Compound, Symmetry, Method, Computed band gap [eV]
Si2Se3O, C2, DD-r²SCANH, 4.2